OH-terminated α-cristobalite SiO₂(101) bearing 4.9 single Si–OH groups per square nanometer, O atom (in F4HO2W; bonded to O and W) of the adsorbed product of the step O-WF5* + H2O2 → O-WF4(OOH)* + HF (earlier: WF6 binds at O-H and loses F as HF), coverage 0.61 per nm² by r²SCAN on r²SCAN+rVV10 geometries (remark: the product may have lower forms) => ground-state q_Bader(O) -0.53 e
α-quartz GeO₂, hydrogen interstitial defect adjacent to a hydrogen interstitial defect (Hᵢ–Hᵢ), charge 0, atom: O with 2 Ge at 1.74 to 1.75 Å, 2.2 Å from the defect by DFT (r2SCAN) => O Bader charge q (ground state) -1.27 e, Bader charge difference Δq of O (defective minus pristine crystal) -0.01 e
monoclinic HfO₂, substitutional sulfur impurity at the oxygen site adjacent to a substitutional scandium impurity at the hafnium site (S_O–Sc_Hf), charge +3, on the O site with 3 Hf at 2.04 to 2.14 Å, atom: O with 1 S at 1.64 Å, 2 Hf at 2.15 to 2.32 Å and 1 Sc at 2.39 Å, 1.6 Å from the defect by DFT (r2SCAN) => O Bader charge q (ground state) -1.26 e, Bader charge difference Δq of O (defective minus pristine crystal) 0.03 e
corundum (Al₂O₃), substitutional fluorine impurity at the oxygen site adjacent to a substitutional hafnium impurity at the aluminum site (F_O–Hf_Al), charge 0, atom: O with 2 Al at 1.77 to 1.79 Å and 1 Hf at 2.05 Å, 2.0 Å from the defect by DFT (r2SCAN) => O Bader charge q (ground state) -1.56 e, Bader charge difference Δq of O (defective minus pristine crystal) 0.11 e
monoclinic ZrO₂ (space group #14), substitutional calcium impurity at the zirconium site adjacent to a substitutional tantalum impurity at the zirconium site (Ca_Zr–Ta_Zr), charge -1 by DFT (r2SCAN) => net Bader charge of one oxygen atom located 0.7 Å from the centre of the defect -1.21 e, net Bader charge of one oxygen atom located 2.3 Å from the centre of the defect -1.28 e, net Bader charge of one oxygen atom located 2.4 Å from the centre of the defect -1.27 e, net Bader charge of one oxygen atom located 2.6 Å from the centre of the defect -1.35 e, net Bader charge of one zirconium atom located 2.8 Å from the centre of the defect 2.65 e, mean net Bader charge of 2 oxygen atoms located 3.0 Å from the center of the defect (algebraically lower of 2 site types there) -1.34 e
hydroxylated hexagonal La2O3(0001), with 10.0 OH per nm², surface O atom (bonded to 3 La, and to Zr of the adsorbate; 0.4 Å below the adsorbate-free surface's top heavy atom) beside the adsorbed product of the step O-Zr(C5H5)(NMe2)2* + H2O → O-Zr(C5H5)(NMe2)(OH)* + HNMe2 (earlier: ZrCp(NMe2)3 binds at O-H and loses NMe2 as HNMe2), coverage 0.83 per nm² by r²SCAN on r²SCAN+rVV10 geometries (remark: one of several forms of this termination; the surface is metastable, as it has a lower form; the product may have lower forms) => ground-state q_Bader(O) -1.28 e